Calculated properties

aqueous oxidation of the Si-Si bond of SiF-Si at a corner of a ten-atom cage cut from silicon and capped with H, as on a (111) face (a cluster model of silicon) by H2O2, 3 more waters included explicitly, 1 mol dm⁻³ etchant, oxidation proceeds stepwise; r2SCAN-D4/SMD//B3LYP-D4 (remark: this method missed its lab check; the change with temperature is unreliable); log10(k_Eyring/s⁻¹) per bond at 80 °C with 1 mol/L etchant 3.2